{"formula": "OH-terminated α-cristobalite SiO2(101) with 4.9 single Si-OH groups per nm²", "case": "band of the C-H stretch of CH bonded to two C and Ru (4 modes per cell) at the reacting site before the step O-Ru(EtCp)* + N2H4 → O-Ru(NHNH2)* + EtCpH (earlier: Ru(EtCp)(dmpd) binds at O-H and loses dmpd as Hdmpd; dmpd = 2,4-dimethylpentadienyl), cell area 1.6 nm²", "xc": "DFT (PBEsol)", "remark": "such values missed their lab check in r2SCAN+rVV10; another conformer than in r2SCAN+rVV10", "intensity-weighted band center in the harmonic approximation [cm⁻¹]": 3131}